DFT results

crystal; symmetry; theory; result
BaMgSn2Se6; P1; r²SCAN; magnetic moment per atom 0.0 μB per atom
TaSiAs; P4/nmm; r²SCAN; "modulus of rigidity 109 GPa; tensile modulus 269 GPa"